Calculated properties

TiTaSi$_{4}$ in P2$_{1}$/m, No. 11; PBEsol; average volume per atom: 14 Å3/atom
Bi2O2Se in I4/mmm, neutral Se-on-Bi antisite, 25-atom cell, from the pure elements; PBEsol; defect formation energy: 3.0 eV
Na9Sb2P in C2/m, Te substituting for Sb, 1 in 4; HSE06; calculated width of the largest electronic gap close to E$_{F}$: 0.890 eV; calculated HOMO-LUMO energy gap ΔE$_{HL}$: 0.000 eV
TiNbN$_{2}$ in P$\bar{6}$m2, No. 187; PBE; E$_{form}$: -1.4 eV atom⁻¹
Li2TaNbO6 in R3, neutral Ta vacancy, 40-atom cell; PBEsol; total spin magnetic moment of the cell: 5 Bohr magnetons; highest spin magnetic moment among all atomic sites: 0.821 Bohr magnetons
YCuOTe(11$\bar{2}$0) slab in P3m1, No. 156, slab thickness = 8.0 Å; PBE+U (remark: doubtful: it includes the strain energy of another functional's geometry); specific surface energy: -0.2 J m⁻²
ordered Sn$_{0.5}$Si$_{0.125}$Ge$_{0.375}$ in P3m1, No. 156, neutral missing silicon atom, 32 atoms/cell; RPBE; density of electronic states g(E) within roughly 0.4 eV on either side of the Fermi level: 0.249 states/eV per atom
HgSb$_{4}$(001) slab in P2$_{1}$/c, No. 14, slab thickness = 19.1 Å; SCAN (remark: doubtful); vacuum work function: 4.6 eV